DFT results

| compound | space group | system | functional | remark | substitution energy [eV] |
|---|---|---|---|---|---|
| In1 N4 Sc3 | Cmmm, no. 65 | Ti at the Sc position (TiSc) (site 3 of 3), on 1 of 12 sublattice sites | DFT-PBEsol | - | 0.74 |
| Ba2Au | I4/mmm | Sr substituting for Ba, 1 in 18 | DFT-HSE06 | - | 0.05 |
| Ba3 Fe2 Nb1 O9 | P-3m1, no. 164 | Co at the Fe position (CoFe), on 1 of 4 sublattice sites | DFT-PBEsol | - | 1.07 |
| Cu2 S1 Se3 Sn1 Zn1 | P1, no. 1 | P at the S position (PS), on 1 of 4 sublattice sites | SevenNet-l3i5 (machine-learned potential) | - | 0.92 |
| A15 Ti3Ir | Pm-3n, no. 223 | Re at the Ti position (ReTi), on 1 of 24 sublattice sites | DFT-r2SCAN | - | -0.50 |
| Cu3 Sn1 | P63/mmc, no. 194 | Au at the Sn position (AuSn), on 1 of 6 sublattice sites | DFT-HSE06 | doubtful | 0.08 |
| C15 TiCo2 | Fd-3m | Pb substituting for Ti, 1 in 8 | DFT-PBEsol | - | 2.10 |
| orthorhombic barium orthosilicate | Pnma, no. 62 | Ge at the Si position (GeSi), on 1 of 4 sublattice sites | DFT-r2SCAN | - | 3.89 |
| Al3 Ni2 Rh1 | P4/mmm, no. 123 | Li at the Ni position (LiNi), on 1 of 8 sublattice sites | SevenNet-0 (machine-learned potential) | - | 0.82 |
| YRuAl11 | C2/m | Sc substituting for Y, 1 in 4 | DFT-r2SCAN | - | 0.78 |
| As1 Ba3 P1 | Cmmm, no. 65 | Ge at the As position (GeAs) (4-fold site), on 1 of 6 sublattice sites | r²SCAN+D3(BJ)-ATM | - | 1.95 |
| Ge5 Sn1 | P63mc, no. 186 | As at the Ge position (AsGe) (site 4 of 5), on 1 of 40 sublattice sites | DFT-r2SCAN | doubtful | 0.37 |
| Sc6AlSn | P4/mmm | Cd substituting for Sn, 1 in 4 | PET-OMAD-S (machine-learned potential) | - | 1.32 |
| MgAl2O4 | I41/amd | Cr substituting for Al, 1 in 8 | DFT-PBEsol | - | 2.89 |
| Ag7 Pd5 Sb1 Sn3 | Pm, no. 6 | Pb at the Ag position (PbAg) (site 6 of 7), on 1 of 14 sublattice sites | DFT-HSE06 | - | 0.65 |
| Al6 Fe1 | Cmcm, no. 63 | Hf at the Al position (HfAl) (site 2 of 3), on 1 of 24 sublattice sites | r²SCAN+SOC | - | -0.25 |